We ran r2SCAN on β-Ga₂O₃ (C2/m) with substitutional Ce_Ga at a concentration of 1.6×10²¹ cm⁻³ (4.17% of Ga sites) (dopants: neutral and periodic, site neighbors: 6 O, lattice: undoped r2SCAN, site symmetry: m, SOC: off) (remark: not checked against measurements; dopant states pin the Fermi level, so the carrier count is an estimate) and found that its mean energy of the second-lowest majority-spin Ce f level in the conduction band (above the valence band edge) is 5.13 eV, its bottom of the second-lowest majority-spin Ce f level in the conduction band (above the valence band edge) is 4.74 eV, its top of the second-lowest majority-spin Ce f level in the conduction band (above the valence band edge) is 5.39 eV, its filling of the second-lowest majority-spin Ce f level in the conduction band is 0.0 % and its share on Ce of the second-lowest majority-spin Ce f level in the conduction band is 91 %.
When β-Ga2O3 (C2/m) with Ce on 2.5% of the Ga sites (9.5×10²⁰ cm⁻³) (periodic array of neutral dopants, site beside 6 O, at the undoped r2SCAN lattice, no spin-orbit coupling) is calculated with r2SCAN (remark: not checked against measurements; dopant states pin the Fermi level, so the carrier count is an estimate), the mean energy of the second-lowest majority-spin Ce f level in the conduction band (above the valence band edge) is 5.03 eV, the bottom of the second-lowest majority-spin Ce f level in the conduction band (above the valence band edge) is 4.73 eV, the top of the second-lowest majority-spin Ce f level in the conduction band (above the valence band edge) is 5.28 eV, the filling of the second-lowest majority-spin Ce f level in the conduction band is 0.0 % and the share on Ce of the second-lowest majority-spin Ce f level in the conduction band is 90 %.
We ran TASK on r²SCAN geometries on InGaZnO4 (R3m) with Ce on 11.1% of the Ga sites (1.4×10²¹ cm⁻³) (crystal with Ga and Zn in separate layers, periodic array of neutral dopants, at the undoped r2SCAN lattice, no spin-orbit coupling) (remark: not checked against measurements; dopant states pin the Fermi level, so the carrier count is an estimate) and found that its mean energy of the second-lowest majority-spin Ce f level in the conduction band (above the valence band edge) is 3.94 eV, its bottom of the second-lowest majority-spin Ce f level in the conduction band (above the valence band edge) is 3.39 eV, its top of the second-lowest majority-spin Ce f level in the conduction band (above the valence band edge) is 4.27 eV, its filling of the second-lowest majority-spin Ce f level in the conduction band is 0.0 % and its share on Ce of the second-lowest majority-spin Ce f level in the conduction band is 93 %.